{"formula": "Mo1 Nb6 Pt1", "sg": "#200", "xc": "r2SCAN", "volume [Å³/atom]": 17}